Calculated properties

SCAN predicts that ZrTiWSi₆ in P2 (remark: doubtful: it includes the strain energy of another functional's geometry) has a heat of formation of -0.40 eV/atom. rev-vdW-DF2 predicts that Ti₂ZrZn₃ in P4/mmm (remark: doubtful: it includes the strain energy of another functional's geometry) has a heat of formation of -0.23 eV/atom. DFT-HSE06 gives Mg3Y3Zn2Al in P-62m a heat of formation of -0.31 eV/atom. DFT-HSE06 predicts that HgBe₃S₂Se₂ in Pmm2 has a heat of formation of -0.79 eV/atom.